Computed values

compound	symmetry	method	result
Ni9ZnSi2	P4/mmm	DFT (r2SCAN)	elastic stiffness C11 318 GPa; elastic stiffness C12 173 GPa; elastic stiffness C13 175 GPa; elastic stiffness C33 313 GPa; elastic stiffness C44 143 GPa; elastic stiffness C66 142 GPa
La6PtS5	C2/m	r2SCAN+rVV10	elastic stiffness C11 130 GPa; elastic stiffness C12 51.5 GPa; elastic stiffness C13 63.9 GPa; elastic stiffness C22 132 GPa; elastic stiffness C23 63.5 GPa; elastic stiffness C33 119 GPa
MgO12Sr4Ti3	Im-3m	DFT (r2SCAN)	elastic stiffness C11 291 GPa; elastic stiffness C12 88.0 GPa; elastic stiffness C44 78.8 GPa
LuNiSn4	Cmmm	DFT (r2SCAN)	elastic stiffness C11 124 GPa; elastic stiffness C12 47.9 GPa; elastic stiffness C13 65.6 GPa; elastic stiffness C22 113 GPa; elastic stiffness C23 45.9 GPa; elastic stiffness C33 115 GPa
Al4Ca2CoGe2	I4/mmm	DFT (r2SCAN)	elastic stiffness C11 155 GPa; elastic stiffness C12 50.9 GPa; elastic stiffness C13 36.7 GPa; elastic stiffness C33 123 GPa; elastic stiffness C44 49.7 GPa; elastic stiffness C66 68.9 GPa
O8P2SrTi	C2/m	DFT (r2SCAN)	elastic stiffness C44 60.6 GPa; elastic stiffness C55 43.6 GPa; elastic stiffness C66 58.6 GPa; elastic stiffness C15 -18.6 GPa; elastic stiffness C25 -22.3 GPa; elastic stiffness C35 -9.6 GPa
GeTeY2	R-3m	r2SCAN+rVV10	elastic stiffness C11 122 GPa; elastic stiffness C12 33.9 GPa; elastic stiffness C13 42.7 GPa; elastic stiffness C33 111 GPa; elastic stiffness C44 54.7 GPa; elastic stiffness C14 17.2 GPa
Bi2InPd7	I4/mmm	DFT (r2SCAN)	elastic stiffness C11 151 GPa; elastic stiffness C12 115 GPa; elastic stiffness C13 109 GPa; elastic stiffness C33 171 GPa; elastic stiffness C44 51.6 GPa; elastic stiffness C66 62.6 GPa
C8H18Si2	P2_1/c	r2SCAN+rVV10	elastic stiffness C44 4.5 GPa; elastic stiffness C55 4.7 GPa; elastic stiffness C66 4.9 GPa; elastic stiffness C15 0.4 GPa; elastic stiffness C25 -1.3 GPa; elastic stiffness C35 -0.2 GPa
Mn2Se6Ta	C2/m	r2SCAN+rVV10	elastic stiffness C46 13.7 GPa
CoF6Si	R-3	r2SCAN+U	elastic stiffness C11 77.7 GPa; elastic stiffness C12 -9.9 GPa; elastic stiffness C13 34.9 GPa; elastic stiffness C33 114 GPa; elastic stiffness C44 60.9 GPa; elastic stiffness C14 -26.9 GPa
In2RhYb	Cmcm	DFT (r2SCAN)	elastic stiffness C44 38.2 GPa; elastic stiffness C55 66.4 GPa; elastic stiffness C66 28.9 GPa
alpha-B3NdO6	-	DFT (r2SCAN)	elastic stiffness C11 197 GPa; elastic stiffness C12 81.4 GPa; elastic stiffness C13 113 GPa; elastic stiffness C22 254 GPa; elastic stiffness C23 120 GPa; elastic stiffness C33 226 GPa
C3Mg2	C2/m	DFT (r2SCAN)	elastic stiffness C44 69.2 GPa; elastic stiffness C55 106 GPa; elastic stiffness C66 104 GPa; elastic stiffness C15 1.7 GPa; elastic stiffness C25 -16.7 GPa; elastic stiffness C35 93.5 GPa
α-AgO3V	C2/c	DFT (r2SCAN)	elastic stiffness C11 49.7 GPa; elastic stiffness C12 33.6 GPa; elastic stiffness C13 46.6 GPa; elastic stiffness C22 38.4 GPa; elastic stiffness C23 34.3 GPa; elastic stiffness C33 110 GPa
Mg6PdSb2	P-62m	DFT (r2SCAN)	elastic stiffness C11 86.2 GPa; elastic stiffness C12 47.1 GPa; elastic stiffness C13 33.3 GPa; elastic stiffness C33 81.8 GPa; elastic stiffness C44 19.1 GPa
Co2O4Sr	P2_1/m	r2SCAN+U	elastic stiffness C46 -0.4 GPa
Zr3Au2Zn4	C2/m	DFT (r2SCAN)	elastic stiffness C46 -19.6 GPa
CLa3O2	Immm	DFT (r2SCAN)	elastic stiffness C11 211 GPa; elastic stiffness C12 66.4 GPa; elastic stiffness C13 88.3 GPa; elastic stiffness C22 220 GPa; elastic stiffness C23 61.0 GPa; elastic stiffness C33 192 GPa
N3PTi4	P6_3/mmc	DFT (r2SCAN)	elastic stiffness C11 437 GPa; elastic stiffness C12 136 GPa; elastic stiffness C13 154 GPa; elastic stiffness C33 470 GPa; elastic stiffness C44 202 GPa
Al2Ba3O8Sc	C2/m	DFT (r2SCAN)	elastic stiffness C11 193 GPa; elastic stiffness C12 64.6 GPa; elastic stiffness C13 49.2 GPa; elastic stiffness C22 221 GPa; elastic stiffness C23 50.6 GPa; elastic stiffness C33 201 GPa
O9P3Zn	Cc	DFT (r2SCAN)	elastic stiffness C11 87.2 GPa; elastic stiffness C12 26.3 GPa; elastic stiffness C13 15.1 GPa; elastic stiffness C22 85.7 GPa; elastic stiffness C23 27.9 GPa; elastic stiffness C33 65.7 GPa
C2H3N3O4SZn	P-1	r2SCAN+rVV10	elastic stiffness C11 50.4 GPa; elastic stiffness C12 27.6 GPa; elastic stiffness C13 22.8 GPa; elastic stiffness C22 43.8 GPa; elastic stiffness C23 25.2 GPa; elastic stiffness C33 49.6 GPa
Ni8Sc3Ti	R3m	DFT (r2SCAN)	elastic stiffness C11 280 GPa; elastic stiffness C12 114 GPa; elastic stiffness C13 103 GPa; elastic stiffness C33 289 GPa; elastic stiffness C44 71.3 GPa; elastic stiffness C14 -15.6 GPa
LaAg2	P6/mmm	DFT (r2SCAN)	elastic stiffness C11 104 GPa; elastic stiffness C12 77.9 GPa; elastic stiffness C13 44.9 GPa; elastic stiffness C33 53.3 GPa; elastic stiffness C44 19.6 GPa
La2Ir5B4	Fmmm	DFT (r2SCAN)	elastic stiffness C11 446 GPa; elastic stiffness C12 121 GPa; elastic stiffness C13 120 GPa; elastic stiffness C22 336 GPa; elastic stiffness C23 145 GPa; elastic stiffness C33 420 GPa
SrPd2Si2	P4/nmm	DFT (r2SCAN)	elastic stiffness C11 169 GPa; elastic stiffness C12 52.6 GPa; elastic stiffness C13 80.2 GPa; elastic stiffness C33 137 GPa; elastic stiffness C44 56.7 GPa; elastic stiffness C66 27.7 GPa
Ca2PtInO6	P21/c	DFT (r2SCAN)	elastic stiffness C11 224 GPa; elastic stiffness C12 136 GPa; elastic stiffness C13 105 GPa; elastic stiffness C22 262 GPa; elastic stiffness C23 114 GPa; elastic stiffness C33 250 GPa
PdS4Y5	C2/m	DFT (r2SCAN)	elastic stiffness C11 138 GPa; elastic stiffness C12 73.4 GPa; elastic stiffness C13 51.8 GPa; elastic stiffness C22 151 GPa; elastic stiffness C23 43.2 GPa; elastic stiffness C33 158 GPa
Ca2Pt2ZnIn3	Cm	DFT (r2SCAN)	elastic stiffness C46 1.4 GPa
Ca2Ge3O8	C2/m	DFT (r2SCAN)	elastic stiffness C46 -8.2 GPa
S4Sc2Y	Cmcm	DFT (r2SCAN)	elastic stiffness C44 35.8 GPa; elastic stiffness C55 47.8 GPa; elastic stiffness C66 67.2 GPa